At the r2SCAN on r2SCAN+rVV10 geometries level, one triplet O2 molecule in organosilicate glass (SiCOH) with two methyl groups to three Si (modelled as Si27C18O45H54) (at one cell's bottleneck, centred 1.87 Å from the nearest atom of the undisturbed glass, closest contact O to H 2.54 Å) (remark: not checked against measurements; the glass is a bond-switching model; the search can miss sites where the gas takes an electron or reacts; what the saddle joins is unconfirmed) shows an activation energy of permeability (peak of the lowest-barrier path across the glass, gas-phase reference) of 0.08 eV and an overall diffusion barrier along the optimal minimum-energy path (MEP) through the glass, referenced to the lowest-energy site of 0.10 eV.
At the transition-state theory on CCSD(T)//PBE0-D3(BJ) with Lindemann falloff level, the gas-phase reaction Al(N(CH3)2)2Cp → Al(CH3NCH2)Cp + HN(CH3)2 (remark: the same calculation in ωB97M-V missed its lab check on main-group rates; the saddle lies below the separated products) shows a log10(k/s⁻¹) at 300 °C and 100 Pa N2 of -7.1.